Computed values

SnHfO$_3$ in R3m, relaxed from R3c / r2SCAN / static k value: 22
CdSO4 in Cmcm, on the lattice of CaSO4 / MN15 / computed energy gap: 7.1 eV
GaAlNP in Pmc21 / MS0 / formation energy: -0.7 eV/atom
ordered Cs$_{0.5}$Rb$_{1.5}$S in P-4m2, with the lattice vectors of CsRb$_3$Se$_2$ / HSE06 / computed energy gap: 2.6 eV